## VPd5 in Cmmm
GGA-PBEsol results
calculated density: 11.35 g cm⁻³
E_hull (compound itself excluded from the hull): 4 meV/atom
DOS(EF): 1.05 per eV per atom

## Mn3Zn2Ge5 in Aem2
r2SCAN meta-GGA results
enthalpy of formation: 0.2 eV/atom

## MnSnS2 in Pmn21
r²SCAN+rVV10 results
enthalpy of formation: -0.8 eV/atom

## Lu2RuO6 in C2/c
r2SCAN meta-GGA results
enthalpy of formation: -2.6 eV/atom

## CuGaAlPN4 in I-4
r2SCAN meta-GGA results
enthalpy of formation: -0.7 eV/atom

## strontium peroxide (SrO2) in I4/mmm
HSE06 hybrid DFT results
theoretical smallest valence-to-conduction band separation at the same k-point: 4.68 eV
bandgap calculated with spin–orbit coupling (SOC): 4.66 eV

## PdZrF8 in Cccm
r²SCAN+rVV10 results
theoretical smallest valence-to-conduction band separation at the same k-point: 0.51 eV

## LaFe2Ge2 in I4/mmm
r2SCAN meta-GGA results
atomic volume: 18 Å3/atom